{"formula": "Bi3YO6", "sg": "R-3, rhombohedral", "xc": "HSE06 hybrid DFT", "electronic part of the relative permittivity (ε_el)": 4.80, "refractive index n": 2.19, "birefringence": 0.088, "sub-bandgap reflectance": 0.139, "clamped-ion polarisability [Å³ per formula unit]": 23.1}
{"formula": "LaAsO3", "sg": "P21/m", "xc": "HSE06 hybrid DFT", "electronic part of the relative permittivity (ε_el)": 4.31, "refractive index n": 2.08, "birefringence": 0.042, "sub-bandgap reflectance": 0.122, "clamped-ion polarisability [Å³ per formula unit]": 8.88}
{"formula": "fresnoite (TiBa2Si2O8)", "expt.": "refractive index 1.775 (fresnoite), size of the birefringence 0.01 (fresnoite, single crystal, at 589 nm, synthetic)", "xc": "HSE06 hybrid DFT", "electronic part of the relative permittivity (ε_el)": 3.03, "refractive index n": 1.74, "birefringence": 0.017, "sub-bandgap reflectance": 0.073, "clamped-ion polarisability [Å³ per formula unit]": 18.3}
{"formula": "ZrPN3", "sg": "C2/c, monoclinic", "xc": "r2SCAN meta-GGA", "electronic part of the relative permittivity (ε_el)": 6.62, "phonon contribution to the static permittivity": 13.9, "refractive index n": 2.57, "birefringence": 0.189, "sub-bandgap reflectance": 0.194, "clamped-ion polarisability [Å³ per formula unit]": 8.59}